Computed values

When Se-site Br (Br_{Se}) in ordered MgSe₀.₂₅Te₀.₇₅ (space group R3m) (site fraction 1/4) is calculated with mBEEF (remark: doubtful: it includes the strain energy of another functional's geometry), the substitution energy E_sub is 1.89 eV.

We ran SevenNet-0 (machine-learned potential) on Ga-site Re (Re_{Ga}) in hexagonal GaO₃Y (space group P6₃cm) (site fraction 1/6) (remark: doubtful) and found that its substitution energy E_sub is 3.64 eV.

We ran DFT (LDA) on Al-site Ga (Ga_{Al}) (site 3 of 4) in CaY₃Al₈ intermetallic (space group R3m) (site fraction 1/32) (remark: doubtful: it includes the strain energy of another functional's geometry) and found that its substitution energy E_sub is -0.19 eV.

We ran DFT (r2SCAN) on Cu-site Be (Be_{Cu}) in chalcopyrite CuGaS₂ (site fraction 1/8) and found that its substitution energy E_sub is 0.62 eV.